formula	space group	theory	result
ScTi2AlC	P4/mmm, tetragonal	r2SCAN	unscreened plasma energy of the conduction electrons 3.47 eV; minimum principal-axis bare plasma energy ħω_p,min 3.41 eV; lowest plasmon energy 16.11 eV; total solar absorptance of an opaque surface 52 %; visible transmittance T_vis at a film thickness of 10 nm 20 %; width of the energy range where the principal components of Re ε differ in sign 0.00 eV
Ca2In6Ga	Cmmm, orthorhombic	r2SCAN	unscreened plasma energy of the conduction electrons 5.62 eV; minimum principal-axis bare plasma energy ħω_p,min 5.05 eV; lowest plasmon energy 11.60 eV; quasi-static Q_LSPR (−ε1/ε2) at 633 nm 0.81; total solar absorptance of an opaque surface 25 %; visible transmittance T_vis at a film thickness of 10 nm 17 %